Formula & Case & Method & Remark & Result \\
\hline
ZrCl(NH$_{2}$)$_{2}$ + Cl⁺ + 2e⁻ channel in the electron ionization of gas-phase ZrCl$_{2}$(NH$_{2}$)$_{2}$ & - & B2GP-PLYP-D3(BJ)//ωB97X-D3(BJ) & not checked against measurements & thermochemical threshold at 0 K 18.02 eV \\
amorphous SiO$_{2}$ with 4.1 OH per 100 Å² of surface & bis(cyclopentadienyl)cobalt adsorbed on a full inhibitor layer of (dimethylamino)trimethylsilane (bound by SiMe3(NMe2) + H* → SiC3H9* + C2H7N; 2.8 per nm²), less one molecule per cell,, cell footprint 1.45 nm² & r²SCAN+rVV10 & not checked against measurements; one patch of a glass that a learned potential made; the slab has a lower form & E$_{ads}$ of the molecule (negative = bound) -0.72 eV \\
amorphous InGaZnO4 of low density (5.24 g/cm³) & O atom (bonded to 1 In and 2 Ga at 1.83 to 2.17 Å), defect-free, quenched sample 3 & HSE06 on r²SCAN geometries & such values missed their lab check; a learned potential made the glass; the sign means little, as η is near 1 & ¹⁷O QCC (C_Q) 5.17 MHz \\
amorphous Si3N4 with 4.3 NH2 and 4.3 NH per nm² & C atom (bonded to 3 H and C; one of 2 alike) of intact adsorbed AlMe2(OiPr), coverage 0.86 per nm² & r²SCAN+rVV10 & one small patch, and a learned potential made the glass; the surface is metastable, as it has a lower form & C–H bond length 1.09 Å; bond distance R(C–C) 1.52 Å; height above the topmost non-hydrogen atom of the adsorbate-free surface 1.5 Å \\
bare W(110) surface & Mo atom (in MoO2; bonded to 2 O, and to 3 W of the surface) of the adsorbed product of the step MoO2Cl* → MoO2* + Cl* (earlier: MoO2Cl2 dissociates at its bond to Cl), adsorption density 0.88 nm⁻² & RPBE ΔSCF on r²SCAN+rVV10 geometries & its lab check passed, but had no case like this; its calibration, in a metal, may not carry over; the product may have lower forms; less sure for a transition metal in a compound & molybdenum 3d5/2 electron binding energy below the Fermi level after calibration against a single experimental peak 227.31 eV \\
magnesium- and zirconium-codoped wurtzite AlN, with 16.7% and 16.7% of cation sites occupied, respectively & 0 GPa, Al$_{32}$Mg$_{8}$Zr$_{8}$N$_{48}$ quasirandom supercell, single configuration, one polar domain & DFT-LDA & the same calculation in r2SCAN+rVV10 missed its lab check & d33 piezoelectric coefficient 21.4 pm/V; d31 piezoelectric coefficient -7.8 pm/V; d15 piezoelectric coefficient -3.6 pm/V; effective d33,f of a film clamped by its substrate, along c 12.10 pm/V \\
amorphous HfSiO4 & reaction Si-O + H2 → Si-H + H-O of one molecule with one Si-O bond, at one 1.61 Å bond picked as typical, with the attacked Si bonded to 4 O, and the leaving O to 2 Si at an angle of 136° to the bond, at the transition state & r²SCAN+rVV10 & a learned potential made the glass; the highest of 2 saddles; the attacked bond doesn't fully break; a higher saddle may lie on the way & net charge on the attacked Si by Bader partitioning 3.16 e; Bader effective charge of the departing O atom -1.53 e; q$_{Bader}$(attacking H of the molecule) -0.61 e; partial charge (Bader) on the transferred H 0.58 e \\
a-In–Ga–Zn–O with cation ratio In:Ga:Zn = 2:1:1 & In atom (bonded to 6 O; 3.91 Å from the defect) at an O vacancy holding one H (charge -1; as H on metal; the missing O was bonded to 2 In and 1 Ga; nearest metals In at 1.9 Å, Ga at 2.1 Å, In at 2.3 Å, Zn at 2.7 Å and Zn at 3.2 Å) & LAK on r²SCAN geometries & such values missed their lab check, which had only other elements; a learned potential made the glass; it may ionize in a larger cell; metals trap two of the electrons, and in HSE06 such forms are almost never as stable as charge +1 & ¹¹⁵In NMR quadrupolar coupling parameter C_Q -195 MHz \\